Calculated properties

Q: What does HSEsol+SOC give for TaNbPt₂Pd₈ in C2/m (uniaxial [100] strain of +1.5%)?
A: The calculated VBM–CBM gap is 0.0 eV.

Task: estimate the r2SCAN result for CsAuPbTe2 in Cmme (on the lattice of CsAuCdTe2).
Answer: calculated VBM–CBM gap 0.4 eV

Task: estimate the HISS result for Sn2SiS2Se4 in P3m1 (on the lattice of Sn2GeS2Se4).
Answer: calculated VBM–CBM gap 1.2 eV

Q: What does GW (G₀W₀@PBE) give for SbTeCl in P6₃mc?
A: The calculated VBM–CBM gap is 1.5 eV.